DFT results

NdOs4P12 (Im-3), Ru substituting for Os, 1 in 8
functional: HSE12
electronic DOS in a window of about ±0.4 eV centered on the Fermi energy: 0.211 states/eV per atom
spin polarisation near the Fermi level: -4.20 %
total spin magnetic moment of the cell: 6.618 μ_B
largest atomic spin magnetic moment: 3.049 μ_B

KBiTe₂(101̄0) (R3̄m, No. 166), film 3.9 angstroms in thickness
functional: PBEsol+D3(BJ)
vacuum work function: 4.27 eV

La₂YAg (C2/m, No. 12)
functional: GGA-PBEsol
electronic DOS in a window of about ±0.4 eV centered on the Fermi energy: 1.185 states/eV per atom

Sc₄Os₇Ge₆ (Im3̄m, No. 229)
functional: GGA-PBEsol
electronic DOS in a window of about ±0.4 eV centered on the Fermi energy: 0.713 states/eV per atom